Computed values

CoCuNi (I4mm, No. 107), (100) face, 4.9 Å slab by DFT-r2SCAN (remark: doubtful: it includes the strain energy of another functional's geometry) → surface energy 2.30 J/m2
Pb3S2Se (I4/mmm, No. 139), (110) face, 12.2 Å slab by DFT-PBEsol (remark: doubtful: it includes the strain energy of another functional's geometry) → surface energy 0.24 J/m2
rock-salt SYb (Fm-3m, No. 225), (001) face, 8.5 Å slab by SCAN (remark: doubtful: it includes the strain energy of another functional's geometry) → surface energy 0.64 J/m2
AlGaN3Sc (I4mm, No. 107), (110) face, 6.5 Å slab by CHGNet 0.3.0 (machine-learned potential) → surface energy 0.36 J/m2
Mo4Nb3 (C2/m, No. 12), (001) face, 7.1 Å slab by MACE-MPA-0 (machine-learned potential) → surface energy 2.79 J/m2
Hf5N6Nb (C2/m, No. 12), (100) face, 14.2 Å slab by DFT (LDA) (remark: doubtful: it includes the strain energy of another functional's geometry) → surface energy 3.32 J/m2
GaO4ScZn (R3m, No. 160), (11-20) face, 4.9 Å slab by DFT-r2SCAN → surface energy 1.42 J/m2
SiC (P63/mmc), (10-10) surface, 5.0 Å film by non-SCC DFTB (tight binding) → surface energy 1.44 J/m2; vs experimental value: SiC (phase not stated): mean surface energy 2.8 J/m² (ceramic)